First-principles data

## Pb2SnS2Te (11-20) surface (P-3m1), 6.4 Å thick layer
SG4 results
surface energy per unit area: 0.51 J/m^2

## Cs4RuO4 (001) surface (I4/m), 11.8 Å thick layer
PBEsol results
remark: not the ground state
surface energy per unit area: 0.19 J/m^2

## LaSbP2 (010) surface (Cm), 15.9 Å thick layer
LAK results
remark: doubtful: it includes the strain energy of another functional's geometry
surface energy per unit area: 0.71 J/m^2

## ordered TlBr0.8I0.2 (110) surface (I4/mmm), 10.0 Å thick layer
r2SCAN results
surface energy per unit area: 0.09 J/m^2

## Zr6PdTe2 (10-10) surface (P-62m), 6.7 Å thick layer
HISS results
remark: doubtful: it includes the strain energy of another functional's geometry
surface energy per unit area: 1.51 J/m^2

## Ti5WMn4 (110) surface (P4/mmm), 8.4 Å thick layer
r2SCAN results
remark: doubtful
surface energy per unit area: 1.79 J/m^2

## BaIrGaO6 (11-20) surface (P312), 10.4 Å thick layer
LDA results
remark: doubtful: it includes the strain energy of another functional's geometry
surface energy per unit area: 0.83 J/m^2

## CeNi2Si2 (I4/mmm), (100) surface, 4.0 Å film
HISS results
remark: doubtful: it includes the strain energy of another functional's geometry
surface energy per unit area: 1.97 J/m^2

## SrMg2Ag4 (100) surface (I4/mmm), 10.7 Å thick layer
HISS results
remark: doubtful: it includes the strain energy of another functional's geometry
surface energy per unit area: 0.90 J/m^2

## uranium(V,VI) oxide (100) surface (Cmmm), 10.4 Å thick layer
PBEsol+U results
remark: doubtful: it includes the strain energy of another functional's geometry
surface energy per unit area: 0.40 J/m^2

## ordered HgS0.6Se0.4 (100) surface (C2), 14.2 Å thick layer
r2SCAN results
remark: doubtful: it includes the strain energy of another functional's geometry
surface energy per unit area: 0.28 J/m^2

## Pb2SSe (I41/amd), (110) surface, 8.5 Å film
r2SCAN results
surface energy per unit area: 0.28 J/m^2

## Mn2Zr2CGe2 (100) surface (I4/mmm), 3.8 Å thick layer
HSE03 results
remark: doubtful: it includes the strain energy of another functional's geometry
surface energy per unit area: 1.60 J/m^2

## GaAl2C (P63/mmc), (10-10) surface, 5.3 Å film
GAM results
remark: doubtful: it includes the strain energy of another functional's geometry
surface energy per unit area: 1.46 J/m^2

## Hf2CoN2 (001) surface (I4/mmm), 11.6 Å thick layer
HSE06 results
remark: doubtful: it includes the strain energy of another functional's geometry
surface energy per unit area: 1.53 J/m^2

## LaYAgCu (P4mm), (110) surface, 10.0 Å film
HISS results
remark: doubtful: it includes the strain energy of another functional's geometry
surface energy per unit area: 0.93 J/m^2